Compound, Theory, Remark, Adatom–S bond length (shortest) at the lowest-barrier diffusion transition state [angstrom], "Transition-state height above the clean surface's topmost atom, for the lowest-barrier hop [angstrom]", Bader charge at the transition state of the lowest-barrier hop [e], Absolute Hirshfeld spin moment of the adatom at the saddle point of the easiest hop [μB]
single Cu adatom on monolayer MoS2 under 3% of biaxial tension, r2SCAN+rVV10, may depend on the cell and k-mesh, 2.15, 1.28, 0.58, 0.02